A neutral tellurium-on-cadmium antisite defect (next to 4 Se) in ordered Cd0.5Hg0.5Se0.5Te0.5 (P3m1) (32-atom cell) was studied in LDA, where its total spin moment per cell equals 0.098 μB and its largest atomic spin magnetic moment equals 0.051 μB.